Calculated properties

Crystal; Space group; Case; Functional; Result; experiment
CaBi4O9; P2/c; -; r2SCAN+rVV10; volume per atom 14.4 Å3/atom; -
cubic NbFeAs(110); F-43m, No. 216; nonmagnetic calculation; r2SCAN; E_vac − EF 4.00 eV; -
tetragonal Cu₄Be; P4/mmm, No. 123; -; r2SCAN; calculated VBM–CBM gap 0.00 eV; -
rhombohedral HfSnO₃; R-3, No. 148; -; HSE06; enthalpy of formation -2.59 eV/atom; -
tetragonal Nb₆Si₇As₅; P4mm, No. 99; -; r2SCAN; volume per atom 16.1 Å3/atom; -
orthorhombic Li₂ZnGeS₄; Pmn2₁, No. 31; -; r2SCAN, averaged at 300 K, over all directions; mean hole effective mass mh* 1.13 m0; -
příbramite (CuSbSe₂); -; -; r2SCAN+D4; calculated VBM–CBM gap 0.52 eV; band gap 1.09 eV (approximate value)
trigonal Sc₃Ta₂TlB₈Bi; P3m1, No. 156; -; r2SCAN; "G 82 GPa; Young modulus 197 GPa"; -
La6Mg23; Fm-3m; -; r2SCAN; magnetic moment 0.00 μB/atom; -
monoclinic CsLa₇Ge₃Te₅; P2₁/m, No. 11; -; r2SCAN; calculated lowest direct bandgap 0.09 eV; -
rhombohedral Cu₂MgTe₂; R-3m, No. 166; -; optB86b-vdW; volume per atom 22.1 Å3/atom; -
triclinic Mg₃RhW₄O₁₆; P-1, No. 2; -; r2SCAN+U; volume per atom 11.0 Å3/atom; -
monoclinic Li₄Mg₂Mn₂Sc₃AlO₁₂; C2, No. 5; -; r2SCAN+U; "G 94 GPa; Young modulus 233 GPa"; -
LiTlBa2Te3; Cmce; -; r2SCAN+rVV10, harmonic; "frequency of the lowest-lying optic mode at the Brillouin-zone centre (r²SCAN, imaginary taken as negative) 21 1/cm; highest zone-centre mode frequency from r²SCAN, neglecting LO–TO splitting 380 1/cm; minimum r2SCAN phonon frequency at cell-doubling zone-boundary points (negative if imaginary) 14 1/cm; phonon ω_min (r2SCAN, negative if imaginary, else 0) 0 1/cm; maximum phonon frequency (r2SCAN) 383 1/cm; average phonon frequency (r2SCAN) 102 1/cm"; -
trigonal TaV₂In₂C₂; P-3m1, No. 164; -; PBEsol; volume per atom 14.0 Å3/atom; -
tetragonal Fe₇Ga; I4/mmm, No. 139; -; r2SCAN; enthalpy of formation -0.06 eV/atom; -
cubic CaCu₃O₄(211); Pm-3n, No. 223; -; r2SCAN+U; E_vac − E_VBM 5.43 eV; -
TiTaIr2; P4/mmm; (212) surface; r2SCAN; E_surf 2.39 J/m2; -
tetragonal NaMg₂InTe₄(101); I-42m, No. 121; -; r2SCAN+rVV10; E_surf 0.44 J/m2; -
rhombohedral Ta₄Se₂S₅; R3, No. 146; -; r2SCAN+rVV10; "mass density 8.39 g/cc; formation energy ΔEcp relative to the most competing phases -1 meV per atom; cohesive energy 6.10 eV/atom; electronic density of states at the Fermi level N(EF) 0.31 per eV per atom"; -
cubic ordered NiGa₀.₂₅Al₀.₇₅; Im-3m, No. 229; -; r2SCAN; "mass density 6.82 g/cc; formation energy ΔEcp relative to the most competing phases 14 meV per atom; cohesive energy 4.62 eV/atom; electronic density of states at the Fermi level N(EF) 0.39 per eV per atom"; -
Pd3Te; I-4; -; r2SCAN; magnetic moment 0.00 μB/atom; -
orthorhombic Sc₃B₅Sb; Cmcm, No. 63; -; r2SCAN; enthalpy of formation -0.78 eV/atom; -
cubic Mg₄Ir₆PtAs₆(110); Im-3m, No. 229; -; r2SCAN; E_surf 1.03 J/m2; -